Computed values

Formula & Space group & Method & Atomic volume [Å3/atom] \\
\hline
indium gold selenide (In$_3$Au$_5$Se$_4$) & C2/m & DFT (PBE) & 27 \\
scandium aluminum nitride (Sc$_2$AlN$_3$) & I4/mmm & DFT (PBEsol) & 10 \\